Task: estimate the r²SCAN with HSE06 band edges result for Y3Ag on amorphous SiO2 (remark: a learned potential made the glass; doubtful).
Answer: hole injection barrier 5.94 eV

Q: What does r²SCAN+rVV10 with HSE06 band edges give for cubic CoSi₂(110) deposited on hexagonal MoTe₂(0001) (remark: this method failed a lab check: a barrier's change between two metals on one substrate)?
A: The electron injection barrier is 0.384 eV and the hole injection barrier is 0.824 eV.

Q: What does r²SCAN+rVV10 give for rock-salt KF(100) on tetragonal Ca₄Sb₂O(001)?
A: The work of separation W_sep is 0.432 J/m^2, the d_min (film–substrate) is 2.27 Å and the interfacial dipole energy is -3.02 eV.

Q: What does DFT (r2SCAN) give for a monoclinic Cd₂Sn₂Sb₃N(001) slab (No. 5)?
A: The specific surface energy is 0.4 J/m^2.